- O on N's site in a stack of monoclinic ZrO$_{2}$(010) between TiN(001) electrodes, in the electrode's outer plane at interface 1, at a site bonded to 5 Ti, 9.2×10¹³ per cm²: LAK (remark: one site in one model; the oxide holds a little charge at the Fermi level; only its sign was checked against measurements) shift of the metal/oxide barrier for electrons (positive toward higher effective work function) -0.07 eV
- gas-phase abstraction Ni(tmeda)Cl2 + H → Ni(CH3N(CH2)CH2CH2N(CH3)CH3)Cl2 + H2, tmeda: tetramethylethylenediamine: PBE0-D3(BJ)//ωB97X-D3(BJ) (remark: the same calculation in ωB97M-V missed its lab check on transition metals' reaction enthalpies; spin-contaminated) ΔH$_{rxn}$ at 298 K -83.8 kJ mol⁻¹
- amorphous HfO2 with 6.7 OH per nm², band of the torsion of OH bonded to Hf (the lower in wavenumber of 2 such; one mode per cell), 1.2 nm² cell: PBEsol (remark: not checked against measurements; one small patch, and a learned potential made the glass; less sure, as it couples to atoms that were held) per-cell infrared absorption intensity for light polarized normal to the surface 37 km/mol
- SiMe2(NMe2)2 adsorbed on α-cristobalite SiO2(101) with 4.9 single silanols per nm², coverage 0.61 per nm², intact: ωB97M-V//r2SCAN+rVV10 (remark: the same calculation in r2SCAN+rVV10 missed its lab check) electronic adsorption energy ΔE$_{ads}$, exothermic negative -0.97 eV
- unsupported (100) nanosheet comprising 6 cationic layers of orthorhombic Pca21-Hf$_{0.5}$Zr$_{0.5}$O$_{2}$, polar axis c, Hf and Zr in alternate planes, at -1.5% biaxial strain, bare: r2SCAN+rVV10 (remark: not checked against measurements; the k-mesh can miss a band edge) electron affinity E$_{vac}$ − E$_{C}$ (bulk E$_{C}$, surface with positive bound polarization charge) 3.28 eV, χ (bulk CBM, P⁻ surface) 3.47 eV
- low-density a-InGaZnO$_{4}$ (ρ = 5.24 g/cm³), Ga atom (bonded to 4 O at 1.83 to 1.87 Å), defect-free, quenched sample 7: r2SCAN with semicore states (remark: such values missed their lab check; a learned potential made the glass) gallium-71 quadrupolar coupling C_Q 9.3 MHz
- SiC (F$\bar{4}$3m), γ-line for a rigid shift of 1/6[11$\bar{2}$] on the (111) plane, in the glide set, with 2×10²⁰ free holes per cm³: PBEsol on r2SCAN geometries (remark: not checked against measurements) γ$_{usf}$ with in-plane atomic positions held fixed and relaxation along the plane normal 2795 mJ/m², generalised stacking fault energy at complete slip, with relaxation restricted to the normal direction -5.4 mJ/m²
- gas-phase DEA reaction InCl$_{2}$I + e⁻ → InCl$_{2}$⁻ + I: PBE0-D3(BJ)//ωB97X-D3(BJ) (remark: not checked against measurements) thermodynamic threshold energy at 0 K -0.61 eV
- amorphous In-Ga-Zn oxide (In:Ga:Zn = 1:4:1), O atom (bonded to 2 In and 1 Ga; 2.58 Å from the defect) at interstitial H (charge +1; as a hydroxyl; nearest metals Ga at 2.5 Å, Zn at 2.5 Å, In at 3.0 Å, Ga at 3.4 Å and In at 3.4 Å): r2SCAN (remark: not checked against measurements; a learned potential made the glass; without the cell's charged background, about 0.2 eV higher per unit of positive charge; with the core hole its sign may differ) O 1s BE shift (initial state only) vs. mean O BE of the defect-free film 0.24 eV, defect-induced initial-state shift in the O 1s binding energy of the same atom 0.11 eV
- loss of Cl⁻ from PdOCl on gas-phase electron attachment to leave neutral PdO: B2GP-PLYP-D3(BJ)//ωB97X-D3(BJ) (remark: not checked against measurements) thermodynamic threshold energy at 0 K -0.43 eV
- amorphous Si2N2O with 1.7 NH2, 3.4 OH and 3.4 NH per nm², reaction N-H* + MoCl5 → N-MoCl4* + HCl, 1.18 nm² cell: r2SCAN+rVV10 (remark: not checked against measurements; its edge-sharing tetrahedra may be unusually reactive; one patch of a glass that a learned potential made; the slab has a lower form) reaction energy between isolated reactants and isolated products -0.39 eV
- the gas-phase reaction SiH3N(C(CH3)(NCH(CH3)2))(CH(CH3)2) → CH3CH(CH3)NC(CH3)NC(CH3)CH3 + SiH4: transition-state theory on CCSD(T)//PBE0-D3(BJ) with Lindemann falloff (remark: the same calculation in ωB97M-V missed its lab check on main-group rates) base-10 logarithm of the reaction rate constant in s⁻¹ at 300 °C in N$_{2}$ at 100 Pa -8.5
- Zn at the Cu(111)/TiN(111) coincidence interface with N-terminated TiN, one solute atom per 0.66 nm², matched at 4:3 surface cells, rotated by 30°, TiN strained by -2.4% and -2.4%: r2SCAN (remark: not checked against measurements; an idealized interface, with no sites tried inside the TiN) ΔE$_{seg}$ (free surface) for a solute moving from a bulk Cu substitutional site onto the TiN fracture surface, negative if bound -0.42 eV
- F interstitial in 1:2:1 (In:Ga:Zn) amorphous In-Ga-Zn oxide, at a site where it rests at charge -1 as a fluoride ion, with F bonded to Ga at 1.97 Å, Ga at 2.02 Å, Fermi level at the conduction band minimum, against ½F2: HSE06 (relaxed in HSE06) (remark: a learned potential made the glass; not checked against measurements; one site in one model) formation energy of the defect in the -1 charge state -3.48 eV
- monoclinic HfO$_{2}$ (P21/c) alloyed with La and Nb at 6.25% and 6.25% of the metal sites, respectively, clamped to the polar phase's (001) plane at 0% biaxial strain, in its own lowest orientation, one quasi-random Hf28La2Nb2O64 cell: r2SCAN+rVV10 effective coordination number of O 3.3, mean bond distance of O to its bonded neighbours 2.127 angstrom
- amorphous MoO$_{3}$ surface (4.1 OH nm⁻²) representing the native oxide on Mo relative to the amorphous SiO$_{2}$ surface (4.1 OH nm⁻²), initial uptake of HfCl4 after the inhibitor acetic acid (100 Pa; a layer with a one-molecule gap in each cell wherever it stays), precursor at 10 Pa: transition-state theory on r2SCAN+rVV10 (no better than guessing on published processes) (remark: this method missed its lab check on sticking probabilities; first steps on ideal surfaces, not a film's selectivity; one patch of a glass that a learned potential made; the slab has a lower form; this approach missed its lab check on selectivity; uptake on SiO2 may be too low; uptake on oxidised Mo is rough) decimal log of the ratio of uptake rates on oxidized Mo and on SiO$_{2}$ at 150 °C 0.0, decimal log of the ratio of uptake rates on oxidized Mo and on SiO$_{2}$ at 250 °C 0.2
- silicon dangling bond back-bonded to three nitrogen atoms near the interface of Si$_{3}$N$_{4}$ on polar Al$_{0.25}$Ga$_{0.75}$N faces, 1.0 Å into the amorphous Si3N4 from interface 2, the N face, (000-1), of Al0.25Ga0.75N against Si3N4, total charge 0, reaction: among the atoms of Si• + HCl, a step that breaks N-Si and Si-H and forms N-H and Si-Cl: r2SCAN+rVV10 + transition-state theory with a kT/h prefactor (remark: one path at one site in one model; a more direct path may be much lower; not checked against measurements) decadic logarithm of the forward rate constant in 1/s, corrected for zero-point energy, at 125 °C -1.1, decadic logarithm of the forward rate constant in 1/s, corrected for zero-point energy, at 400 °C 4.9
- β-Si$_{3}$N$_{4}$, silicon-site magnesium complexed with nitrogen-site oxygen, charge +1, spin 1, on the N site with 3 Si at a mean 1.74 Å, about C1 symmetry, nucleus: Mg with 3 N at 1.90 to 2.01 Å and 1 O at 1.94 Å, part of the defect, 1.97 Å from the atom with the most spin: r2SCAN on HSE06 geometries ²⁵Mg quadrupolar coupling constant C$_{Q}$ -9.62 MHz, site spin magnetisation (Voronoi-cell integration) -0.003 electrons
- organosilicate glass (SiCOH) with one methyl group to three Si (modelled as Si30C10O55H30), one NH3 molecule, at one cell's lowest site, centred 2.28 Å from the nearest atom of the undisturbed glass, closest contact N to Si 2.06 Å: rev-vdW-DF2 on r2SCAN+rVV10 geometries (remark: not checked against measurements; the glass is a bond-switching model) dissolution energy (referenced to the free gas, negative if favorable) -0.52 eV
- gas-phase reaction [GaH2(NEtMe)]2 → 2 GaH2(NEtMe): CCSD(T)//PBE0-D3(BJ) (remark: not checked against measurements) 298 K dissociation enthalpy 197.4 kJ mol⁻¹
- gas-phase reaction HfF3Cl → HfF3 + Cl: ωB97M(2)//PBE0-D3(BJ) (remark: not checked against measurements) ΔH$_{diss}$(298 K) of the bond 507.7 kJ mol⁻¹
- amorphous Al2O3 with 7.2 OH per nm², reaction C2H3O2* + H2O → AcOH + OH* at a full inhibitor layer of acetic acid (bound by AcOH + OH* → C2H3O2* + H2O; 5.4 per nm²), 1.11 nm² cell, gas at 10 Pa: transition-state theory on r2SCAN+rVV10 (remark: this method missed its lab check on layers' densities and losses; a higher saddle may lie on the way; one patch of a glass that a learned potential made; the loss may only thin the layer; the slab has a lower form; the top comes before the co-reactant splits; with estimated vibrations) log10 of the site-normalised net rate (s⁻¹) at 150 °C, parallel reactions not considered -7.2, log10 of the site-normalised net rate (s⁻¹) at 250 °C, parallel reactions not considered -4.6, log10 of the site-normalised net rate (s⁻¹) at 350 °C, parallel reactions not considered -3.3, log10 of the site-normalised net rate (s⁻¹) at 450 °C, parallel reactions not considered -2.7
- one Fe atom on suspended graphene with a V2 defect whose 4 dangling-bond atoms are exchanged alternately for N and O: r2SCAN+rVV10 (remark: this method missed its lab check) E$_{sheet}$ + E$_{free}$ atom − E$_{sheet}$+atom at the most stable site 3.89 eV, most favourable site energy per Fe atom relative to bulk Fe 0.99 eV, ΔE at the most stable site, relative to an adatom on the defect-free sheet -3.23 eV
- the gas-phase reaction ZrI4 + H2O → ZrI3(OH) + HI: CCSD(T)//PBE0-D3(BJ) (remark: not checked against measurements; the barrier from the reactants' complex may be much higher) enthalpy of activation at 298 K (one step, relative to separated reactants) 29.4 kJ mol⁻¹
- amorphous In-Zn-O with In:Zn = 1:3, O atom (bonded to 1 In and 3 Zn; 3.35 Å from the defect) at interstitial H (charge -1; as a hydroxyl; nearest metals Zn at 2.3 Å, Zn at 2.3 Å, Zn at 2.4 Å, Zn at 2.5 Å and Zn at 2.7 Å): r2SCAN (remark: not checked against measurements; a learned potential made the glass; it may ionize in a larger cell; metals trap two of the electrons, and in HSE06 such forms are almost never as stable as charge +1; includes a lasting rearrangement of the glass; without the cell's charged background, about 0.2 eV higher per unit of positive charge; with the core hole its sign may differ) O 1s BE shift (initial state only) vs. mean O BE of the defect-free film -0.21 eV, defect-induced initial-state shift in the O 1s binding energy of the same atom 0.03 eV
- one Sr atom on defect-free freestanding single-layer 1T-PtS$_{2}$, at the transition state for passing through: r2SCAN+rVV10 atom–sheet distance, measured from the sheet's mid-plane 1.26 angstrom, Sr Bader charge 1.47 e, m$_{Hirshfeld}$(Sr) 0.03 μ_B, M$_{tot}$ 2 μ_B, shortest Sr–S interatomic distance 2.60 angstrom, shortest Sr–Pt interatomic distance 2.73 angstrom
- loss of H⁻ from CH$_{2}$(SiH$_{3}$)$_{2}$ on gas-phase electron attachment to leave neutral SiH$_{3}$CH$_{2}$SiH$_{2}$, parent molecule: 1,3-disilapropane: PBE0-D3(BJ)//ωB97X-D3(BJ) (remark: not checked against measurements) thermodynamic threshold energy at 0 K 3.11 eV
- zinc-blende GaAs, gallium-site boron complexed with the arsenic vacancy, in its lowest form at each charge: HSE06 strain derivative of the defect formation energy, dE_f/dε, for biaxial tension in the (001) plane, q = +3, E$_{F}$ at the VBM -43 meV/%, minimum ∂E$_{form}$/∂ε over orientations, uniaxial tension along [110] with lateral relaxation, charge state +3, Fermi level at E$_{v}$ -44 meV/%, maximum strain derivative of the defect formation energy over orientations, uniaxial tension along [110], charge state +3, Fermi level at the VBM 2 meV/%
- charge-compensated wurtzite Al$_{0.83}$Sc$_{0.17}$N with 2.08% of the cation sites and 2.08% of the N sites vacant, stress-free, one quasi-random Al39Sc8N47 cell: PBEsol c-axis longitudinal acoustic velocity with piezoelectric stiffening 9.05 km s⁻¹
- clean (111) surface of rhodium, C atom (in C2H6ClSi; bonded to 3 H and Si; one of 2 alike) of reacted SiMe2Cl2 (split into C2H6ClSi (on Rh) and Cl (on Rh)), coverage 1.01 per nm²: r2SCAN ΔSCF on r2SCAN+rVV10 geometries (remark: not checked against measurements; other products may be lower) core-level C 1s binding-energy shift (relative to C bonded to 3 H and Si in gaseous SiMe2Cl2, after adding the adsorbate-free surface's work function) -1.84 eV, initial-state part of the C 1s shift (relative to C bonded to 3 H and Si in gaseous SiMe2Cl2, after adding the adsorbate-free surface's work function) 0.20 eV, final-state (screening) part of the C 1s shift (relative to C bonded to 3 H and Si in gaseous SiMe2Cl2, after adding the adsorbate-free surface's work function) -2.04 eV
- the third transition state in the aqueous cleavage of the Si-O bond of Si(OH)3-OPO(OH)2 (a cluster model of phosphosilicate glass) by acid hydrolysis with H3O⁺, 3 further explicit waters, etchant at 1 mol/L, associative path; at this point: Si-O breaks: B3LYP-D4/C-PCM Si–O_LG distance (LG: leaving group) 2.105 angstrom, modulus of the imaginary frequency ω$_{i}$ 89 cm⁻¹
- one Au atom on free-standing graphene with a single C vacancy, at 4% biaxial tension, where it lands: r2SCAN+rVV10 (remark: this method missed its lab check) atom–sheet distance, measured from the sheet's mid-plane 1.17 angstrom